Simulation summary

Calculations on Hf3BN2 in Immm with DFT-LDA yield a DOS within ~0.2 eV of E_F of 0.236 states/eV per atom.